Simulation summary

HSE06 on r²SCAN geometries gives a Zn atom (bonded to 4 O; 3.66 Å from the defect) at an O vacancy holding one H (charge -1; as H on metal; the missing O was bonded to 1 Ga and 3 Zn; nearest metals Zn at 1.5 Å, Ga at 1.7 Å, Zn at 2.0 Å, Zn at 2.3 Å and Ga at 3.4 Å) in amorphous In-Ga-Zn-O (In:Ga:Zn = 1:3:6) (remark: such values missed their lab check; a learned potential made the glass; metals trap two of the electrons, and in HSE06 such forms are almost never as stable as charge +1; the sign means little, as η is near 1) a ⁶⁷Zn quadrupolar coupling constant C_Q of 21.4 MHz.
r²SCAN gives the Al-P pair (Al on Ru's site and P on Ru's site) in Ru in P63/mmc (96-site supercell, 5.00 Å apart, on lattice sites 5.06 Å apart, sharing 1 host neighbour) a relaxation volume change ΔV<sub>rel</sub> on pairing of -0.1 Å^3, a maximum host-atom displacement of 0.05 Å, a q<sub>Bader</sub>(Al) of 2.00 e, a closest Al-Ru contact of 2.65 Å, a distance of the aluminum atom from its nominal lattice position of 0.02 Å and a q<sub>Bader</sub>(P) of -0.35 e.
GGA-PBEsol predicts that Mg solute at the Rh(111)∥bcc-Ta(110) CSL interface (one solute per 0.75 nm² of interface, lattice-matched at 6:5 surface cells with a 19.5° twist, mismatch strain of -0.4% and -2.4% taken up by Ta) (remark: the same calculation in r2SCAN missed its lab check; an idealized interface, with no sites tried inside the Ta; the conductor would break within itself first) has a solute-induced change in the work of separation per solute atom in the Rice-Wang model, solute on the Rh side after fracture (negative = embrittling) of -0.64 eV.
LAK on r²SCAN geometries gives a Zn atom (bonded to 4 O at 1.91 to 2.06 Å) (the higher in coupling of 2 such) in amorphous In-Zn oxide (In:Zn = 2:1) (defect-free, quenched sample 5) (remark: such values missed their lab check; a learned potential made the glass) a ⁶⁷Zn quadrupolar coupling constant C_Q of 41.1 MHz.
rev-vdW-DF2 predicts that the band of the Ga-O stretch of OH bonded to Ga (one mode per cell) at the reacting site after the step O-SiH3* + H2O → O-SiH2(OH)* + H2 (earlier: SiH3(NiPr2) binds at O-H and loses NiPr2 as HNiPr2) on OH-terminated amorphous InGaZnO<sub>4</sub> (6.9 OH nm⁻²) (cell area 1.2 nm²) (remark: not checked against measurements; one small patch, and a learned potential made the glass; the product may have lower forms) has an IR intensity per cell from the dynamic dipole normal to the surface of 11 km/mol.
r²SCAN predicts that BaF2 in Fm-3m (fluorite-type structure, in tension along [110], other stresses relaxed) (remark: past the first instability in r2SCAN) has a transverse strain ε<sub>⊥</sub> orthogonal to [001] and the load under an applied tensile strain of 17.5% of -4.1 %, a transverse strain ε<sub>⊥</sub> orthogonal to [001] and the load under an applied tensile strain of 20% of -4.4 %, a transverse strain ε<sub>⊥</sub> orthogonal to [001] and the load under an applied tensile strain of 22.5% of -4.8 %, a transverse strain ε<sub>⊥</sub> orthogonal to [001] and the load under an applied tensile strain of 25% of -5.1 %, a transverse strain ε<sub>⊥</sub> orthogonal to [001] and the load under an applied tensile strain of 27.5% of -5.3 % and a transverse strain ε<sub>⊥</sub> orthogonal to [001] and the load under an applied tensile strain of 30% of -5.6 %.
r²SCAN ΔSCF on r²SCAN+rVV10 geometries gives an N atom (in C2H6N; bonded to 2 C, and to 2 Pt of the surface) of the adsorbed product of the step SiMe3* → SiMe2* + Me* (earlier: SiMe3(NMe2) dissociates at its bond to NMe2) on bare Pt(111) (coverage 0.94 per nm²) (remark: not checked against measurements; the program warned about the relaxation's electronic state; the product may have lower forms) a core-level N 1s binding-energy shift (relative to N bonded to 2 C and Si in gaseous SiMe3(NMe2), after adding the adsorbate-free surface's work function) of 0.55 eV, a N 1s BE shift (initial-state only, adsorbate-free surface WF added, vs. N bound to 2 C and Si in TMSDMA gas) of 4.30 eV and a final-state contribution to the N 1s core-level shift relative to N bonded to 2 C and Si in gas-phase SiMe3(NMe2) (work function of the adsorbate-free surface added) of -3.75 eV.
r²SCAN predicts that a vacancy–Li defect pair (VN–LiGa) in wurtzite gallium nitride in No. 186 (charge state +1) has a QTAIM charge of a single Ga atom 3.9 Å away from the defect centre of 1.61 e, a N Bader charge averaged over 2 atoms located 3.9 Å from the center of the defect of -1.60 e and a N Bader charge averaged over 2 atoms located 4.2 Å from the center of the defect of -1.59 e.
RPBE on r²SCAN geometries predicts that In migration by the vacancy mechanism in V2AlC in P63/mmc (on Al's site, paired with a vacancy of Al) (remark: the same calculation in r2SCAN missed its lab check; diffusion in real samples may be far faster) has a diffusion activation energy at the equilibrium vacancy concentration, bulk Al reference of 3.22 eV.
LAK on r²SCAN geometries gives an In atom (bonded to 6 O; 3.68 Å from the defect) at an O vacancy holding two H (charge 0; as two H on metals; the missing O was bonded to 3 In and 1 Ga; nearest metals In at 2.1 Å, Ga at 2.2 Å, In at 2.4 Å, In at 2.4 Å and Ga at 3.7 Å) in amorphous In-Ga-Zn-O (In:Ga:Zn = 3:2:1) (remark: such values missed their lab check, which had only other elements; a learned potential made the glass) a ¹¹⁵In C_Q of -163 MHz.
rev-vdW-DF2 predicts that the reaction Rh(acac)(cod)* → Rh(acac)* + cod* on Rh(111) precovered with 5.7 CO per nm² (1.57 nm² cell, acac: acetylacetonate, cod: 1,5-cyclooctadiene) (remark: this method missed its lab check on clean surfaces' barriers; the clean surface's value is doubtful; only an estimate, as no saddle converged; it binds differently on the clean surface) has a transition-state energy relative to that on the clean surface, both referenced to the gas phase of 0.71 eV.
LAK on r²SCAN geometries predicts that a Zn atom (bonded to 4 O; 3.70 Å from the defect) at an O vacancy holding two H (charge 0; as two H on metals; the missing O was bonded to 1 In, 1 Ga and 1 Zn; nearest metals Zn at 2.1 Å, Ga at 2.2 Å, In at 2.6 Å, Ga at 2.8 Å and Zn at 3.1 Å) in amorphous In-Ga-Zn-O (In:Ga:Zn = 1:4:1) (remark: such values missed their lab check; a learned potential made the glass) has a ⁶⁷Zn quadrupolar coupling constant C_Q of 25.0 MHz.
PBEsol ΔSCF on r²SCAN+rVV10 geometries gives an F atom (in F5W; bonded to W) of the adsorbed product of the step WF6 → WF5* + F* on bare TiN(100) surface (θ = 0.86 nm⁻²) (remark: not checked against measurements; the program warned about the relaxation's electronic state; the product may have lower forms) a ΔBE(F 1s) vs. F bonded to W in WF<sub>6</sub>(g) (adsorbate-free surface work function Φ added) of -6.21 eV.
r²SCAN predicts that a Se–Se defect pair (SeSi–SeSi) in silicon-I (charge-state-specific ground-state geometry) has a minimum principal component of the elastic dipole tensor, charge state +1, Fermi level at the valence band maximum (positive for expansion) of 3.1 eV, an elastic dipole P<sub>mid</sub> (intermediate eigenvalue, positive for outward expansion of the crystal), charge +1, E<sub>F</sub> = VBM of 3.1 eV and a largest principal elastic dipole component, q = +1, Fermi level referenced to and set at the VBM (positive sign for lattice dilation) of 13.3 eV.
r²SCAN + harmonic transition-state theory predicts that a normal Si-O bond in the near-interface region of the Al<sub>2</sub>O<sub>3</sub>/4H-SiC(0001) stack (0.0 Å into the amorphous Al2O3 from interface 1, the Si face, (0001), of 4H-SiC against Al2O3, total charge 0, reaction: Si-O + H2 → Si-H + H-O) (remark: one path at one site in one model; only H's modes are counted; no tunnelling; not checked against measurements) has a forward H/D kinetic isotope effect at 125 °C of 1.7, a forward H/D kinetic isotope effect at 400 °C of 1.8, a reverse H/D kinetic isotope effect at 125 °C of 3.4 and a reverse H/D kinetic isotope effect at 400 °C of 2.4.
DD-RSH-CAM gives a Ta interstitial defect (Ta<sub>i</sub>) in ordered In<sub>0.5</sub>Al<sub>0.5</sub>P in No. 115 a Ta–P nearest-neighbour bond length for charge +5 of 2.38 Å, a Ta–P nearest-neighbour bond length for charge +4 of 2.40 Å, a Ta–P nearest-neighbour bond length for charge +2 of 2.68 Å, a Ta–Al nearest-neighbour bond length for charge +1 of 2.66 Å, a Ta–Al nearest-neighbour bond length for charge 0 of 2.66 Å and a Ta–Al nearest-neighbour bond length for charge -1 of 2.62 Å.
HSE06-D3(BJ)//r²SCAN+rVV10 gives the etch step (*O)2GeF2 + HF(g) + H2O(g) → (*O)GeF3 + *OH + H2O(g) (HF breaking the Ge-O back bond, with H2O as the proton's relay; once the site has reacted with 1 HF; Ge in place of the reacting Si atom) on SiO<sub>2</sub>(101) surface in the α-cristobalite phase with a silanol number of 4.9 OH/nm² (single silanols) (1.63 nm² surface cell) (remark: not checked against measurements) an energy of co-adsorption of both molecules prior to reaction (exothermic negative) of -1.43 eV, a net energy change from isolated reactants to isolated products of -0.24 eV, an energy of the adsorbed products relative to the separated reactants of -0.84 eV and a desorption energy E<sub>des</sub> of the volatile product of 0.60 eV.
r²SCAN with HSE06 band edges gives P on O's site in α-quartz GeO2 in P3121 (remark: this method missed its lab check) a maximum stable charge state of 7 e.
BEEF-vdW on rev-vdW-DF2 geometries predicts that an ordered monolayer of the amine C4H11N (R-NH2 → RNH2*, R = butyl) on bare TiC(100) surface (grafting density 4.29 molecules/nm², 2 per simulation cell) (remark: this kind of calculation missed its lab check; such changes were mostly too negative) has a WF shift vs. uncoated substrate of -2.20 eV.
r²SCAN+rVV10 gives the reaction Si-Si + HCl → Si-Cl + H-Si of one molecule with one Si-Si bond in hydrogenated amorphous silicon, with 10% H (modelled as H12Si108) (at one 2.43 Å bond picked for a low product, with the attacked Si bonded to 4 Si, and the leaving Si to 4 Si at angles of 62°, 91° and 119° to the bond) (remark: this method missed its lab check on reaction energies; a learned potential made the glass; some cells of the glass have a lower form; the molecule falls apart with no barrier) an energy change on reaction, starting from the free gas and the gas-free glass (negative when favoured) of -1.74 eV.
PBEsol ΔSCF on r²SCAN+rVV10 geometries gives an O atom (bonded to C, and to Al of the surface) of intact adsorbed acetylacetone (enol) on pristine surface of amorphous Al<sub>2</sub>O<sub>3</sub> (θ = 0.90 nm⁻²) (remark: not checked against measurements; one small patch, and a learned potential made the glass; at best metastable, as a reacted form is lower) an O 1s binding energy shift relative to O bonded to C in gas-phase acetylacetone of 0.12 eV.
rev-vdW-DF2 gives a bilayer of WSiGeN4 (N-Ge-N-W-N-Si-N from the bottom) on WSiGeN4 (N-Si-N-W-N-Ge-N from the bottom) in AbBcBbA BaAcAaB stacking (stacking listed bottom to top, anions in uppercase) (remark: not checked against measurements) an interlayer spacing d (between the facing atomic planes) of 2.829 Å, an in-plane rigid-layer mode frequency of 17.7 cm^-1 and an interlayer breathing mode frequency in the rigid-layer approximation of 26.5 cm^-1.
LC-ωPBE-D3(BJ)/SMD//B3LYP-D4 gives the aqueous cleavage of the Si-C bond of SiF3-CH2F (a cluster model of a low-k film, as made or after a plasma) by acid hydrolysis with H3O⁺ (3 further explicit waters, etchant at 1 mol/L, associative path) (remark: this method missed its lab check; probably too high, as the hydronium must stay beside the bond) an overall free-energy barrier ΔG‡ (25 °C, largest climb from the reactants or any earlier minimum) of 169.4 kJ/mol and a log10 of the Eyring rate constant per bond (s⁻¹) at 25 °C and 1 M etchant of -16.9.
r²SCAN+rVV10//rev-vdW-DF2 gives Al(CH3)2 adsorbed on Al/Rh-terminated RhAl(110) precovered with 11.9 F per nm² (1.01 nm² cell) (remark: the same calculation in rev-vdW-DF2 missed its lab check on clean surfaces; the surface itself rearranges; the layer rearranges into a lower form than its reference; an adsorbed state may be short-lived; the layer has a lower arrangement that the search missed; may include a further rebuilding of the surface) a formation energy, ΔE<sub>form</sub>, using solid Al, CH<sub>4</sub> gas and H<sub>2</sub> gas as references of -1.46 eV.